DFT results

At the optB88-vdW//rev-vdW-DF2 level, Al/Co-terminated CoAl(110) with adsorbed cyclo-C(CHCH3)CHCHCHCH (remark: the same calculation in rev-vdW-DF2 missed its lab check) shows an adsorption energy, with more negative values meaning stronger binding of -2.23 eV and a formation energy w.r.t. CH4(g) + H2(g) of 5.98 eV.

At the rev-vdW-DF2//r²SCAN+rVV10 level, ClF3 on the dehydroxylated, siloxane-bridged α-quartz SiO2(0001) surface (coverage 0.70 × 10¹⁴ cm⁻², molecular state) (remark: not checked against measurements) shows an Ead (negative values indicate attraction to the surface) of -0.28 eV.

According to r²SCAN+rVV10, SiMe3(NEt2) adsorbed on Ru(0001), with a full layer of H in fcc hollows (coverage 0.99 per nm², intact) (remark: not checked against measurements; at best metastable, as a reacted form is lower in r2SCAN+rVV10) has an Ead (negative values indicate attraction to the surface) of -0.74 eV.

According to RPBE-D3//r²SCAN+rVV10, aniline adsorbed on fluorinated monoclinic HfO2(-111), with 18.3 F per nm² (coverage 0.76 per nm², intact) (remark: not checked against measurements; the surface is metastable, as it has a lower form; a bond of the surface opens) has an Ead (negative values indicate attraction to the surface) of -1.82 eV.